DFT results

As4 Ni2 Pd2 Ti1 Zr2 [Pm, no. 6]
functional: PET-OMat-S (machine-learned potential)
E_form: -0.8 eV per atom

Cd1 Te5 Zn4 [I4̄, no. 82], (100) surface plane, d_slab = 4.9 Å
functional: WC
computed minimum direct band gap: 1.909 eV

Cs1 I2 Li1 [P4/nmm, no. 129], (100) surface plane, d_slab = 11.0 Å
functional: HSE06
computed minimum direct band gap: 4.851 eV

Y3Co2Zn [P4/mmm]
functional: PET-OMat-S (machine-learned potential)
bulk modulus K: 69 GPa

Au1 Pd4 Pt3 [C2/m, no. 12], V_Pt× (next to 8 Pd and 4 Pt), cell size N_atoms = 32
functional: HSE06
density of states N(E) averaged over approximately E_F ± 0.4 eV: 1.050 states/eV per atom

Bi2 S1 Sb2 Te5 [Cm, no. 8], 2D form, 2L
functional: SCAN
m_e*: 0.10 m_e

Al3 As3 In2 P2 [Cm, no. 8], V_Al× (next to 2 As and 2 P), vs. pure elements, 30 atoms/cell
functional: r2SCAN+D3(BJ)
remark: doubtful: it includes the strain energy of another functional's geometry
E_f: 5.0 eV

Hf4InTe8 [R-3m], neutral In vacancy, 52-atom cell
functional: PBEsol
density of states N(E) averaged over approximately E_F ± 0.4 eV: 0.338 states/eV per atom